Simulation summary

PBE predicts that Zn5Au2Mg5 (Pm, no. 6) has a density of states within about 0.4 eV of the Fermi energy of 0.326 states/eV per atom. WC gives C40 VSi2 (P6222) a density of states within about 0.4 eV of the Fermi energy of 0.460 states/eV per atom. PBE gives the (001) surface of Pt (Fm-3m) (6.0 Å film) a vacuum work function of 5.67 eV. In experiments on Pt (fcc, Fm-3m), the work function is 5.5 eV (polycrystal). PBE predicts that a (100) film of WRuO4 (about 10 Å thick ({110} on the underlying tetragonal axes)) has a vacuum work function of 5.55 eV. PBE gives NiCo2Fe3 (Cmmm, no. 65) a unit cell dimension a of 3.895 angstrom, a unit-cell parameter b of 11.70 angstrom, a cell length c of 3.022 angstrom, a crystal density of 8.299 g/cm³, an avg. NN distance r_NN of 2.455 angstrom and a shortest interatomic distance of 2.445 angstrom. PBEsol gives Ni2FeTi2Zr (P21/m, no. 11) an enthalpy of formation of -0.40 eV atom⁻¹. PBEsol gives ScNaSi2O6 pyroxene a shortest interatomic distance of 1.604 angstrom. PBE gives TiCuGe (Cmcm, no. 63) a density of states within about 0.2 eV of the Fermi energy of 0.687 states/eV per atom.